Task: estimate the SCAN result for ordered Al0.5Ga0.5Sb in P-4m2 (remark: doubtful: it includes the strain energy of another functional's geometry).
Answer: ΔH_mix relative to GaSb (F-43m) and AlSb (F-43m) 3.707 meV atom⁻¹

Q: What does PBEsol give for ordered Al0.25Ga0.75Sb in P-43m?
A: The ΔH_mix relative to GaSb (F-43m) and AlSb (F-43m) is 3.161 meV atom⁻¹.